{"formula": "Cs2MnCdBr6", "sg": "P-3m1", "case": "1/1 superlattice", "xc": "DFT-r2SCAN", "largest atomic spin magnetic moment [Bohr magnetons]": 4.611}
{"formula": "TaCoCu2", "sg": "Pmmn", "xc": "EAM (force field)", "average volume per atom [Å3/atom]": 13}
{"formula": "MoWPt4Co2", "sg": "Amm2", "case": "1 + 1 superlattice", "xc": "DFT-PBEsol", "mass per unit volume [g/cm^3]": 17.70, "average distance from each atom to its closest neighbor [Å]": 2.630, "cell parameter a [Å]": 4.380, "unit cell dimension b [Å]": 5.336, "unit-cell parameter c [Å]": 9.457, "average distance between Mo and its 12 nearest neighbours [Å]": 2.684}
{"formula": "TiV3", "sg": "P4/nmm", "xc": "DFT-r2SCAN", "cell parameter a [Å]": 3.011, "unit-cell parameter c [Å]": 12.58, "mass per unit volume [g/cm^3]": 5.845, "average distance from each atom to its closest neighbor [Å]": 2.600, "average distance between Ti and its 13 nearest neighbours [Å]": 2.890}
{"formula": "BaNi3", "sg": "R-3m", "xc": "PET-OMat-S (machine-learned potential)", "formation energy per atom [eV/atom]": 0.0}
{"formula": "Ta4V2FeRu", "sg": "P4/mmm", "case": "1 + 1 superlattice", "xc": "PET-OMat-S (machine-learned potential)", "polycrystalline shear modulus in the Voigt-Reuss-Hill approximation [GPa]": 78.55, "isotropic Young's modulus in the Voigt–Reuss–Hill (VRH) scheme [GPa]": 209.3, "c11 [GPa]": 308.8, "c12 [GPa]": 162.0, "c13 [GPa]": 149.2, "c33 [GPa]": 332.2}
{"formula": "Nb2Cd3Ir3", "sg": "R-3m", "case": "1/1 superlattice", "xc": "optPBE-vdW", "formation energy per atom [eV/atom]": 0.1}
{"formula": "SnGeO4", "sg": "I-4m2", "case": "1 + 1 superlattice", "xc": "PBEsol+D3", "computed band gap [eV]": 1.0}
{"formula": "Pt2NiGa", "sg": "I4/mmm", "xc": "SevenNet-l3i5 (machine-learned potential)", "bulk modulus B0 [GPa]": 197}
{"formula": "LaRuIrAsSi", "sg": "P4mm", "case": "1 + 1 superlattice", "xc": "DFT-r2SCAN", "589 nm reflectivity [%]": 42.26, "589 nm refractive index": 3.348, "extinction coefficient κ (λ = 589 nm)": 2.071, "193 nm refractive index": 2.084, "extinction coefficient κ (λ = 193 nm)": 2.021}
{"formula": "Hf4ZnSn", "sg": "P4/nmm", "case": "2 + 2 superlattice", "xc": "DFT-PBEsol", "formation energy per atom [eV/atom]": -0.2}
{"formula": "Hf4V", "sg": "C2/m", "xc": "MACE-MPA-0 (machine-learned potential)", "Debye temperature from elastic constants [K]": 208.5}
{"formula": "MnOF2", "sg": "P4/mmm", "xc": "DFT-PBEsol", "near-Fermi-level density of states (DOS, window half-width ≈ 0.4 eV) [states/eV per atom]": 0.377, "spin polarization near the Fermi level [%]": 69.97, "largest atomic spin magnetic moment [Bohr magnetons]": 2.842}
{"formula": "Ag4PtAu", "sg": "P-3m1", "case": "2 + 2 superlattice", "xc": "DFT-PBEsol", "computed band gap [eV]": 0.0}
{"formula": "TiPtPdAu", "sg": "I-4m2", "xc": "DFT-PBEsol", "near-Fermi-level density of states (DOS, window half-width ≈ 0.4 eV) [states/eV per atom]": 0.450}
{"formula": "LaAgIn3", "sg": "I4mm", "xc": "vdW-DF3-opt1", "computed band gap [eV]": 0.0}